Ag3 Fr3 Sb2 in R3̄m, No. 166, Cd dopant on an Ag site, site fraction 1/12
functional: r²SCAN
calculated maximum bandgap in the neighbourhood of the Fermi energy: 1.427 eV
calculated ε(lowest unoccupied) − ε(highest occupied): 0.000 eV

Cs1 F3 In1 in R3̄, No. 148, O dopant on a F site, site fraction 1/18
functional: PBEsol
calculated maximum bandgap in the neighbourhood of the Fermi energy: 1.000 eV
calculated ε(lowest unoccupied) − ε(highest occupied): 0.000 eV

I3 Rb1 Zn1 in C2/m, No. 12, neutral Rb-site vacancy, supercell of 30 atoms
functional: r²SCAN+D3(BJ)
calculated maximum bandgap in the neighbourhood of the Fermi energy: 3.664 eV
calculated ε(lowest unoccupied) − ε(highest occupied): 0.000 eV

La2Sn2O7 in Fd-3m, C substituting for O (next to 2 Sn), 1 in 28
functional: HSE06
calculated maximum bandgap in the neighbourhood of the Fermi energy: 2.333 eV
calculated ε(lowest unoccupied) − ε(highest occupied): 2.333 eV
total spin magnetic moment of the cell: 2 μ_B
measured: undoped La2Sn2O7 (pyrochlore, Fd-3m): band gap = 4.3 eV